Relaxed structures from a DFT study of vanadium (V, which isn't a vacancy) on Si's site next to a vacancy of C in SiC (P63mc)

They can include metastable forms and reference structures, such as a clean host or a free molecule. Learned potentials proposed many of the starting structures, and made any amorphous part.

A periodic cell (C199Si199V, charge +1, net moment 2 μB), relaxed in HSE06:
399
Lattice="15.3638 0 0 -7.6819 13.3055 0 0 0 20.1123" pbc="T T T"
Si -3.073 10.653 0.013
Si -4.602 13.301 0.013
Si -1.544 13.301 0.013
C 3.038 0.02 1.899
C 6.18 0.02 1.899
C 9.229 -0.001 1.885
C 12.291 0 1.884
C 15.352 -0.001 1.885
C -1.537 2.662 1.884
C 1.531 2.671 1.885
C 4.609 2.667 1.885
C 7.687 2.671 1.885
C 10.755 2.662 1.884
C -3.073 5.321 1.884
C -0.001 5.322 1.884
C 3.073 5.324 1.885
C 6.145 5.324 1.885
C 9.218 5.322 1.884
C -1.531 7.974 1.885
C 1.538 7.982 1.885
C 4.609 7.983 1.885
C 7.68 7.982 1.885
C 10.748 7.974 1.885
C -3.073 10.605 1.899
C 0.004 10.642 1.885
C 3.074 10.643 1.885
C 6.143 10.643 1.885
C 9.213 10.642 1.885
Si -0.002 1.775 2.507
Si 3.067 1.782 2.498
Si 6.151 1.782 2.498
Si 9.22 1.775 2.507
Si 12.291 1.774 2.51
Si -1.537 4.435 2.51
Si 1.535 4.44 2.508
Si 4.609 4.44 2.509
Si 7.682 4.44 2.508
Si 10.754 4.435 2.51
Si -3.073 7.094 2.507
Si 0.004 7.093 2.508
Si 3.074 7.097 2.511
Si 6.144 7.097 2.511
Si 9.214 7.093 2.508
Si -4.613 9.749 2.498
Si -1.533 9.749 2.498
Si 1.54 9.755 2.509
Si 4.609 9.756 2.511
Si 7.678 9.755 2.509
Si -6.155 12.419 2.498
Si 0.009 12.419 2.498
Si 3.077 12.417 2.508
Si 6.141 12.417 2.508
V -3.073 12.419 2.767
C 0.001 1.773 4.404
C 3.086 1.775 4.4
C 6.131 1.775 4.4
C 9.216 1.773 4.404
C 12.291 1.774 4.404
C -1.536 4.435 4.404
C 1.539 4.436 4.404
C 4.609 4.438 4.405
C 7.678 4.436 4.404
C 10.754 4.435 4.404
C -3.073 7.098 4.404
C 0.002 7.099 4.404
C 3.073 7.097 4.405
C 6.145 7.097 4.405
C 9.216 7.099 4.404
C -4.617 9.769 4.4
C -1.529 9.769 4.4
C 1.538 9.756 4.405
C 4.609 9.757 4.405
C 7.679 9.756 4.405
C -6.14 12.406 4.4
C -0.006 12.406 4.4
C 3.071 12.415 4.404
C 6.146 12.415 4.404
Si 9.23 0.007 5.032
Si 12.291 0.003 5.029
Si 15.352 0.007 5.032
Si 1.524 2.668 5.032
Si 4.609 2.678 5.034
Si 7.693 2.668 5.032
Si 10.757 2.663 5.026
Si 13.825 2.663 5.026
Si -0.003 5.321 5.029
Si 3.073 5.326 5.028
Si 6.144 5.326 5.028
Si 9.22 5.321 5.029
Si 12.291 5.319 5.026
Si -1.537 7.97 5.032
Si 1.54 7.982 5.028
Si 4.609 7.983 5.027
Si 7.678 7.982 5.028
Si 10.755 7.97 5.032
Si 0.014 10.636 5.034
Si 3.075 10.642 5.028
Si 6.142 10.642 5.028
Si 9.204 10.636 5.034
Si 3.005 0.039 5.05
Si 6.213 0.039 5.05
Si -3.073 10.566 5.05
C 0.001 -0.001 6.912
C 9.216 -0.001 6.912
C 12.291 0 6.913
C -1.536 2.661 6.912
C 1.538 2.66 6.912
C 4.609 2.663 6.914
C 7.68 2.66 6.912
C 10.754 2.661 6.912
C -3.073 5.323 6.912
C 0 5.322 6.913
C 3.073 5.323 6.913
C 6.145 5.323 6.913
C 9.218 5.322 6.913
C -4.61 7.985 6.912
C -1.537 7.985 6.912
C 1.537 7.983 6.913
C 4.609 7.983 6.913
C 7.681 7.983 6.913
C 0.001 10.643 6.914
C 3.073 10.644 6.913
C 6.145 10.644 6.913
C 9.216 10.643 6.914
C -3.073 10.659 6.905
C -4.597 13.298 6.905
C -1.549 13.298 6.905
Si 1.527 0.892 7.545
Si 4.609 0.898 7.549
Si 7.691 0.892 7.545
Si 10.757 0.889 7.545
Si 13.824 0.889 7.545
Si -0.003 3.55 7.545
Si 9.221 3.55 7.545
Si 12.291 3.548 7.544
Si 3.072 3.553 7.547
Si 6.146 3.553 7.547
Si -1.537 6.206 7.545
Si 1.537 6.21 7.545
Si 4.609 6.211 7.545
Si 7.681 6.21 7.545
Si 10.754 6.206 7.545
Si -3.073 8.86 7.545
Si 0.004 8.867 7.546
Si 3.074 8.87 7.545
Si 6.144 8.87 7.545
Si 9.214 8.867 7.546
Si -4.619 11.526 7.549
Si -1.527 11.526 7.549
Si 1.541 11.53 7.547
Si 4.609 11.531 7.545
Si 7.677 11.53 7.547
C 1.539 0.885 9.43
C 4.609 0.886 9.431
C 7.679 0.885 9.43
C 10.754 0.887 9.434
C 13.828 0.887 9.434
C 0 3.548 9.434
C 3.073 3.548 9.434
C 6.145 3.548 9.434
C 9.218 3.548 9.434
C 12.291 3.548 9.433
C -1.537 6.21 9.434
C 1.536 6.209 9.434
C 4.609 6.209 9.434
C 7.682 6.209 9.434
C 10.755 6.21 9.434
C -3.073 8.874 9.43
C 0 8.871 9.434
C 3.073 8.87 9.434
C 6.145 8.87 9.434
C 9.218 8.871 9.434
C -4.609 11.532 9.431
C -1.537 11.532 9.431
C 1.536 11.531 9.434
C 4.609 11.531 9.434
C 7.682 11.531 9.434
Si 3.073 0 10.059
Si 6.145 0 10.059
Si 9.219 -0.001 10.058
Si 12.291 -0.001 10.058
Si 15.362 -0.001 10.058
Si -1.537 2.661 10.058
Si 1.536 2.663 10.058
Si 4.609 2.664 10.059
Si 7.681 2.663 10.058
Si 10.755 2.661 10.058
Si -3.073 5.322 10.058
Si 0 5.323 10.058
Si 3.073 5.324 10.058
Si 6.145 5.324 10.058
Si 9.217 5.323 10.058
Si -1.535 7.983 10.058
Si 1.537 7.983 10.058
Si 4.609 7.983 10.058
Si 7.68 7.983 10.058
Si 10.753 7.983 10.058
Si -3.073 10.645 10.059
Si 0.002 10.643 10.059
Si 3.074 10.643 10.058
Si 6.144 10.643 10.058
Si 9.216 10.643 10.059
C 0.001 0 11.94
C 3.073 0 11.941
C 6.145 0 11.941
C 9.217 0 11.94
C 12.291 0 11.941
C -1.537 2.661 11.941
C 1.536 2.66 11.94
C 4.609 2.66 11.941
C 7.681 2.66 11.94
C 10.754 2.661 11.941
C -3.073 5.322 11.941
C 0 5.322 11.941
C 3.072 5.322 11.942
C 6.145 5.322 11.942
C 9.218 5.322 11.941
C -4.609 7.984 11.94
C -1.537 7.984 11.94
C 1.536 7.983 11.942
C 4.609 7.983 11.942
C 7.682 7.983 11.942
C -6.145 10.645 11.941
C -3.073 10.645 11.941
C -0.001 10.645 11.941
C 3.072 10.645 11.942
C 6.145 10.645 11.942
Si -0.001 1.774 12.572
Si 3.072 1.774 12.572
Si 6.145 1.774 12.572
Si 9.218 1.774 12.572
Si 12.291 1.774 12.571
Si -1.537 4.435 12.571
Si 1.536 4.435 12.571
Si 4.609 4.435 12.572
Si 7.682 4.435 12.572
Si 10.754 4.435 12.571
Si -3.073 7.096 12.572
Si 0 7.096 12.572
Si 3.073 7.096 12.572
Si 6.145 7.096 12.572
Si 9.218 7.096 12.572
Si -4.61 9.757 12.572
Si -1.537 9.757 12.572
Si 1.536 9.757 12.572
Si 4.609 9.757 12.572
Si 7.681 9.757 12.572
Si -6.146 12.419 12.572
Si -3.073 12.419 12.573
Si 0 12.419 12.572
Si 3.072 12.419 12.572
Si 6.145 12.419 12.572
C 0 1.774 14.462
C 3.073 1.774 14.463
C 6.145 1.774 14.463
C 9.218 1.774 14.462
C 12.291 1.774 14.462
C -1.537 4.435 14.462
C 1.536 4.435 14.462
C 4.609 4.435 14.462
C 7.682 4.435 14.462
C 10.754 4.435 14.462
C -3.073 7.097 14.462
C -0.001 7.097 14.462
C 3.072 7.096 14.462
C 6.145 7.096 14.462
C 9.218 7.097 14.462
C -4.609 9.758 14.463
C -1.537 9.758 14.463
C 1.535 9.758 14.463
C 4.609 9.758 14.462
C 7.682 9.758 14.463
C -6.145 12.419 14.463
C -3.073 12.419 14.463
C -0.001 12.419 14.463
C 3.072 12.419 14.462
C 6.146 12.419 14.462
Si 0 0 15.084
Si 3.073 0 15.086
Si 6.145 0 15.086
Si 9.218 0 15.084
Si 12.291 0 15.083
Si -1.537 2.661 15.083
Si 1.536 2.661 15.084
Si 4.609 2.661 15.085
Si 7.682 2.661 15.084
Si 10.754 2.661 15.083
Si -3.073 5.322 15.083
Si -0.001 5.322 15.083
Si 3.072 5.322 15.083
Si 6.145 5.322 15.083
Si 9.218 5.322 15.083
Si -4.609 7.984 15.084
Si -1.537 7.983 15.084
Si 1.536 7.983 15.083
Si 4.609 7.983 15.084
Si 7.682 7.983 15.083
Si -6.145 10.645 15.085
Si -3.073 10.645 15.086
Si -0.001 10.645 15.085
Si 3.072 10.645 15.084
Si 6.145 10.645 15.084
C 0 0 16.97
C 3.073 0 16.972
C 6.145 0 16.972
C 9.217 0 16.97
C 12.291 0 16.969
C -1.537 2.661 16.969
C 1.536 2.661 16.97
C 4.609 2.66 16.971
C 7.681 2.661 16.97
C 10.754 2.661 16.969
C -3.073 5.322 16.969
C 0 5.322 16.969
C 3.072 5.322 16.969
C 6.145 5.322 16.969
C 9.218 5.322 16.969
C -4.609 7.984 16.97
C -1.537 7.984 16.97
C 1.536 7.983 16.969
C 4.609 7.983 16.969
C 7.682 7.983 16.969
C -6.145 10.645 16.971
C -3.073 10.645 16.972
C -0.001 10.645 16.971
C 3.072 10.645 16.969
C 6.145 10.645 16.969
Si 1.537 0.886 17.6
Si 4.609 0.886 17.602
Si 7.68 0.886 17.6
Si 10.754 0.887 17.596
Si 13.827 0.887 17.596
Si 0 3.548 17.596
Si 3.072 3.548 17.597
Si 6.145 3.548 17.597
Si 9.218 3.548 17.596
Si 12.291 3.548 17.596
Si -1.537 6.209 17.596
Si 1.536 6.209 17.596
Si 4.609 6.209 17.597
Si 7.682 6.209 17.596
Si 10.755 6.209 17.596
Si -3.073 8.872 17.6
Si 0 8.87 17.597
Si 3.072 8.87 17.597
Si 6.145 8.87 17.597
Si 9.218 8.87 17.597
Si -4.609 11.532 17.602
Si -1.537 11.532 17.602
Si 1.536 11.532 17.597
Si 4.609 11.532 17.597
Si 7.682 11.532 17.597
C 1.539 0.885 19.493
C 4.609 0.887 19.496
C 7.679 0.885 19.493
C 10.754 0.888 19.489
C 13.827 0.888 19.489
C -0.001 3.548 19.489
C 3.072 3.549 19.49
C 6.145 3.549 19.49
C 9.218 3.548 19.489
C 12.291 3.548 19.489
C -1.537 6.209 19.489
C 1.536 6.209 19.49
C 4.609 6.209 19.49
C 7.682 6.209 19.49
C 10.755 6.209 19.489
C -3.073 8.874 19.493
C 0 8.87 19.49
C 3.073 8.87 19.49
C 6.145 8.87 19.49
C 9.218 8.87 19.49
C -4.609 11.532 19.496
C -1.537 11.532 19.496
C 1.536 11.531 19.49
C 4.609 11.532 19.49
C 7.681 11.531 19.49
Si 0 0.001 20.107
Si 9.218 0.001 20.107
Si 12.291 0 20.107
Si -1.537 2.661 20.108
Si 1.536 2.661 20.107
Si 4.609 2.662 20.107
Si 7.682 2.661 20.107
Si 10.755 2.661 20.108
Si -3.073 5.322 20.108
Si 0 5.322 20.107
Si 3.072 5.323 20.108
Si 6.145 5.323 20.108
Si 9.218 5.322 20.107
Si -4.609 7.983 20.107
Si -1.537 7.983 20.107
Si 1.537 7.983 20.108
Si 4.609 7.983 20.108
Si 7.681 7.983 20.108
Si -6.147 10.644 20.107
Si 0 10.644 20.107
Si 3.073 10.644 20.108
Si 6.145 10.644 20.108

A periodic cell (C199Si199V, net moment 1 μB), relaxed in HSE06:
399
Lattice="15.3638 0 0 -7.6819 13.3055 0 0 0 20.1123" pbc="T T T"
Si 0.002 0 0.001
Si 9.221 0.003 -0.001
Si -1.534 2.662 -0.002
Si 1.539 2.659 0.002
Si 4.611 2.66 0.003
Si 7.686 2.662 -0.001
Si -3.071 5.324 -0.002
Si 0.001 5.323 -0.001
Si 3.074 5.322 -0.001
Si 6.146 5.321 -0.001
Si -4.608 7.986 0.001
Si -1.537 7.987 0.002
Si 1.536 7.984 -0.001
Si 4.609 7.983 -0.002
Si 7.682 7.983 -0.001
Si -6.146 10.644 0.003
Si 0 10.647 0.003
Si 3.073 10.646 -0.001
Si 6.145 10.645 -0.001
Si -3.075 10.661 0.042
Si -4.596 13.296 0.042
Si -1.544 13.301 0.044
C 3.05 0.009 1.928
C 6.187 0.024 1.931
C 9.24 0.003 1.882
C 12.295 0.002 1.883
C -1.533 2.663 1.885
C 1.536 2.669 1.889
C 4.612 2.666 1.886
C 7.696 2.678 1.882
C 10.761 2.665 1.884
C -3.07 5.325 1.885
C 0.002 5.324 1.886
C 3.074 5.324 1.885
C 6.146 5.324 1.886
C 9.222 5.325 1.883
C -1.53 7.979 1.889
C 1.538 7.983 1.885
C 4.608 7.983 1.885
C 7.678 7.981 1.886
C 10.748 7.976 1.886
C -3.077 10.621 1.928
C 0.005 10.645 1.886
C 3.074 10.645 1.886
C 6.141 10.643 1.886
C 9.21 10.64 1.887
C 7.672 13.303 1.886
Si 0.002 1.772 2.511
Si 3.074 1.772 2.508
Si 6.162 1.79 2.511
Si 9.225 1.778 2.51
Si 12.295 1.775 2.511
Si -1.534 4.437 2.512
Si 1.538 4.437 2.511
Si 4.61 4.435 2.512
Si 7.687 4.443 2.511
Si 10.757 4.438 2.511
Si -3.073 7.1 2.511
Si 0.002 7.097 2.511
Si 3.072 7.096 2.513
Si 6.143 7.095 2.513
Si 9.215 7.094 2.512
Si -4.616 9.752 2.512
Si -1.538 9.76 2.508
Si 1.537 9.758 2.512
Si 4.607 9.756 2.513
Si 7.675 9.754 2.511
Si -6.154 12.416 2.512
Si 0.023 12.425 2.511
Si 3.082 12.42 2.511
Si 6.142 12.417 2.512
V -3.054 12.43 2.886
C 3.098 1.743 4.404
C 0.003 1.768 4.406
C 6.166 1.815 4.399
C 9.228 1.78 4.404
C 12.296 1.775 4.405
C -1.535 4.437 4.405
C 1.541 4.427 4.406
C 4.606 4.432 4.405
C 7.687 4.445 4.405
C 10.758 4.439 4.405
C -3.076 7.103 4.406
C -0.005 7.105 4.406
C 3.068 7.094 4.406
C 6.138 7.091 4.406
C 9.21 7.092 4.406
C -4.65 9.737 4.406
C 7.662 9.746 4.405
C -1.55 9.796 4.404
C 1.533 9.756 4.405
C 4.601 9.753 4.406
C -6.186 12.393 4.406
C 0.048 12.415 4.399
C 3.085 12.418 4.404
C 6.137 12.414 4.406
Si 6.174 0.015 4.934
Si 9.24 0.007 5.027
Si 12.293 0.002 5.028
Si 1.539 2.647 5.029
Si -1.534 2.662 5.026
Si 4.621 2.661 5.027
Si 7.698 2.676 5.027
Si 10.761 2.665 5.025
Si -3.071 5.325 5.026
Si -0.001 5.322 5.028
Si 3.074 5.321 5.027
Si 6.144 5.319 5.026
Si 9.22 5.323 5.028
Si -1.547 7.993 5.029
Si 1.536 7.985 5.027
Si 4.604 7.98 5.027
Si 7.672 7.975 5.027
Si 10.743 7.969 5.031
Si -3.136 10.635 5.009
Si 3.07 10.645 5.026
Si 6.133 10.64 5.027
Si 9.185 10.626 5.031
Si 0.007 10.655 5.027
Si -4.65 13.255 5.007
Si 7.662 13.303 5.031
C 9.222 0.002 6.911
C 12.291 0.001 6.915
C -1.535 2.661 6.913
C 1.54 2.656 6.911
C 4.61 2.659 6.909
C 7.685 2.663 6.911
C 10.757 2.663 6.913
C -3.072 5.324 6.913
C 0 5.323 6.913
C 3.072 5.32 6.913
C 6.144 5.32 6.913
C 9.219 5.322 6.915
C -1.54 7.989 6.911
C 1.534 7.984 6.913
C 4.606 7.981 6.914
C 7.677 7.979 6.914
C 10.75 7.982 6.914
C -0.002 10.647 6.909
C 3.07 10.644 6.913
C 6.139 10.642 6.914
C 9.208 10.638 6.915
C -3.086 10.661 6.889
C -4.602 13.286 6.889
C -1.548 13.299 6.858
C 7.678 13.303 6.914
Si 1.535 0.882 7.531
Si 4.613 0.881 7.52
Si 7.676 0.884 7.518
Si 10.755 0.89 7.544
Si 13.825 0.888 7.545
Si 0.001 3.547 7.541
Si 3.075 3.546 7.54
Si 6.147 3.546 7.54
Si 9.221 3.548 7.544
Si 12.293 3.549 7.542
Si -1.537 6.211 7.541
Si 1.537 6.209 7.542
Si 4.608 6.208 7.542
Si 7.68 6.206 7.543
Si 10.754 6.207 7.545
Si -3.078 8.872 7.531
Si 0 8.873 7.54
Si 3.071 8.87 7.542
Si 6.141 8.868 7.543
Si 9.211 8.865 7.545
Si -4.621 11.525 7.542
Si -1.539 11.538 7.52
Si 1.536 11.533 7.54
Si 4.605 11.532 7.543
Si 7.674 11.528 7.545
C 1.539 0.883 9.425
C 4.608 0.882 9.417
C 7.676 0.884 9.418
C 10.754 0.888 9.434
C 13.827 0.887 9.435
C 0.001 3.547 9.432
C 3.073 3.547 9.431
C 6.145 3.547 9.431
C 9.218 3.547 9.434
C 12.292 3.549 9.434
C -1.537 6.211 9.432
C 1.536 6.209 9.434
C 4.608 6.208 9.434
C 7.681 6.208 9.435
C 10.754 6.209 9.435
C -3.075 8.875 9.425
C -0.001 8.871 9.431
C 3.071 8.87 9.434
C 6.143 8.869 9.435
C 9.215 8.869 9.435
C -4.613 11.529 9.43
C -1.541 11.533 9.418
C 1.535 11.532 9.431
C 4.607 11.532 9.435
C 7.679 11.53 9.435
Si 6.143 -0.001 10.047
Si 9.215 0.001 10.05
Si 4.609 2.657 10.05
Si 7.68 2.658 10.05
Si -0.003 10.646 10.05
Si 0 -0.001 10.054
Si 12.29 0 10.057
Si -1.536 2.661 10.056
Si 1.538 2.659 10.052
Si 10.755 2.661 10.056
Si -3.073 5.323 10.056
Si 0 5.322 10.055
Si 3.072 5.321 10.055
Si 6.144 5.32 10.056
Si 9.217 5.321 10.057
Si -4.611 7.984 10.054
Si -1.538 7.986 10.052
Si 1.535 7.984 10.055
Si 4.607 7.982 10.056
Si 7.679 7.981 10.057
Si -3.074 10.647 10.051
Si 3.07 10.645 10.056
Si 6.142 10.643 10.057
Si 9.215 10.643 10.057
Si -4.608 13.304 10.051
C 0.001 0 11.94
C 3.073 -0.001 11.938
C 6.144 -0.001 11.935
C 9.216 0.001 11.937
C 12.291 0 11.942
C -1.536 2.661 11.941
C 1.537 2.659 11.939
C 4.609 2.658 11.937
C 7.681 2.659 11.937
C 10.755 2.661 11.941
C -3.073 5.323 11.941
C -0.001 5.322 11.941
C 3.072 5.321 11.941
C 6.145 5.321 11.941
C 9.218 5.322 11.942
C -4.609 7.984 11.94
C -1.538 7.985 11.939
C 1.535 7.984 11.941
C 4.608 7.983 11.942
C 7.681 7.983 11.942
C -6.146 10.644 11.942
C -3.073 10.645 11.938
C -0.003 10.646 11.937
C 3.071 10.645 11.941
C 6.144 10.644 11.942
Si 0 1.774 12.571
Si 3.073 1.773 12.57
Si 6.145 1.772 12.569
Si 9.218 1.774 12.569
Si 12.291 1.774 12.571
Si -1.537 4.435 12.571
Si 1.536 4.434 12.57
Si 4.609 4.433 12.57
Si 7.681 4.433 12.57
Si 10.755 4.435 12.571
Si -3.073 7.097 12.571
Si -0.002 7.097 12.57
Si 3.071 7.096 12.571
Si 6.144 7.095 12.571
Si 9.218 7.097 12.571
Si -4.609 9.758 12.571
Si -1.538 9.759 12.57
Si 1.534 9.758 12.57
Si 4.608 9.757 12.571
Si 7.681 9.757 12.572
Si -6.145 12.419 12.571
Si -3.073 12.419 12.57
Si -0.002 12.419 12.569
Si 3.071 12.419 12.57
Si 6.146 12.419 12.571
C 0.001 1.774 14.462
C 3.073 1.773 14.463
C 6.145 1.773 14.462
C 9.218 1.774 14.461
C 12.292 1.774 14.462
C -1.536 4.435 14.462
C 1.536 4.434 14.462
C 4.609 4.433 14.462
C 7.682 4.434 14.462
C 10.755 4.436 14.462
C -3.073 7.097 14.462
C -0.001 7.097 14.462
C 3.072 7.096 14.462
C 6.145 7.096 14.462
C 9.219 7.097 14.462
C -4.608 9.759 14.463
C -1.538 9.759 14.463
C 1.534 9.759 14.462
C 4.608 9.758 14.462
C 7.683 9.758 14.464
C -6.144 12.419 14.463
C -3.073 12.419 14.463
C -0.001 12.419 14.462
C 3.072 12.419 14.462
C 6.147 12.419 14.462
Si 0.002 0 15.086
Si 3.074 0 15.089
Si 6.145 0 15.089
Si 9.217 0.001 15.085
Si 12.291 0 15.083
Si -1.536 2.661 15.084
Si 1.537 2.66 15.086
Si 4.609 2.659 15.087
Si 7.682 2.66 15.085
Si 10.755 2.662 15.083
Si -3.072 5.323 15.084
Si 0 5.322 15.084
Si 3.073 5.321 15.084
Si 6.145 5.321 15.084
Si 9.218 5.322 15.083
Si -4.608 7.985 15.086
Si -1.537 7.985 15.086
Si 1.535 7.984 15.084
Si 4.609 7.983 15.084
Si 7.682 7.983 15.084
Si -6.144 10.645 15.087
Si -3.073 10.646 15.089
Si -0.002 10.646 15.087
Si 3.072 10.645 15.084
Si 6.146 10.645 15.084
C 0.003 0.001 16.972
C 3.075 -0.001 16.976
C 6.145 0 16.976
C 9.217 0.001 16.971
C 12.292 0.001 16.969
C -1.535 2.662 16.969
C 1.538 2.659 16.973
C 4.61 2.658 16.974
C 7.682 2.66 16.971
C 10.756 2.662 16.968
C -3.072 5.323 16.969
C 0 5.323 16.97
C 3.073 5.322 16.97
C 6.146 5.322 16.969
C 9.219 5.323 16.969
C -4.608 7.986 16.972
C -1.537 7.986 16.973
C 1.536 7.984 16.97
C 4.609 7.983 16.969
C 7.682 7.984 16.97
C -6.144 10.646 16.974
C -3.072 10.647 16.976
C -0.002 10.647 16.974
C 3.072 10.645 16.969
C 6.146 10.645 16.97
Si 1.541 0.885 17.609
Si 4.61 0.884 17.613
Si 7.679 0.886 17.608
Si 10.755 0.888 17.597
Si 13.829 0.888 17.598
Si 0.002 3.548 17.599
Si 3.074 3.547 17.601
Si 6.146 3.547 17.6
Si 9.219 3.548 17.597
Si 12.292 3.549 17.598
Si -1.536 6.211 17.599
Si 1.537 6.21 17.598
Si 4.61 6.209 17.598
Si 7.682 6.209 17.598
Si 10.756 6.211 17.598
Si -3.073 8.876 17.608
Si 0 8.872 17.601
Si 3.073 8.871 17.598
Si 6.146 8.871 17.598
Si 9.219 8.871 17.601
Si -4.607 11.533 17.612
Si -1.539 11.534 17.613
Si 1.536 11.533 17.6
Si 4.609 11.532 17.598
Si 7.683 11.532 17.601
C 1.545 0.883 19.502
C 4.61 0.884 19.508
C 7.678 0.885 19.5
C 10.757 0.89 19.487
C 13.83 0.888 19.489
C 0.003 3.548 19.491
C 3.074 3.548 19.492
C 6.147 3.548 19.491
C 9.222 3.55 19.488
C 12.294 3.55 19.489
C -1.535 6.212 19.491
C 1.538 6.21 19.49
C 4.61 6.209 19.49
C 7.683 6.209 19.49
C 10.757 6.211 19.489
C -3.073 8.88 19.502
C 0.001 8.872 19.492
C 3.073 8.871 19.49
C 6.145 8.87 19.49
C 9.218 8.87 19.492
C -4.609 11.532 19.505
C -1.539 11.534 19.508
C 1.537 11.533 19.491
C 4.609 11.533 19.49
C 7.681 11.531 19.492
Si 12.293 0.002 20.109
Si 10.758 2.663 20.109
Si 9.221 5.323 20.109
